Simulation summary

the reaction Rh(EtCp)(chd)(g) + 2 chd(g) → Rh(s) + 3 C6H6(g) + 7/2 C2H2(g) + 4 H2(g), chd: 1,3-cyclohexadiene | CCSD(T) with measured sublimation enthalpies | ΔH(298 K) of reaction 6.95 eV
reaction 2 Ni(dmap)2(g) + 13 Al(CH3)2Cl(g) → Ni2Al3(s) + 7/2 Al(dmap)(CH3)2(g) + 1/2 Al(dmap)Cl2(g) + 6 Al(CH3)Cl2(g) + 13/2 C2H2(g) + 13 H2(g), dmap: 1-dimethylamino-2-propoxide | CCSD(T) with measured sublimation enthalpies and rev-vdW-DF2's formation energy of the solid | ΔH(298 K) of reaction 8.36 eV
net reaction Ni(CH<sub>2</sub>CHCH<sub>2</sub>)<sub>2</sub>(gas) + 3 N<sub>2</sub>H<sub>4</sub>(gas) → Ni(solid) + 6 HCN(gas) + 8 H<sub>2</sub>(gas) | ωB97M(2) with measured sublimation enthalpies (remark: the same calculation in ωB97M-V missed its lab check) | ΔH(298 K) of reaction 4.60 eV
reaction Ti(CH3)Cl3(g) + 7/2 SiH3CH3(g) → TiSi2(s) + 3/2 SiCl2(g) + 3 H2(g) + 9/2 CH4(g) | ωB97M(2) with measured sublimation enthalpies and rev-vdW-DF2's formation energy of the solid (remark: the same calculation in ωB97M-V missed its lab check) | ΔH(298 K) of reaction -0.39 eV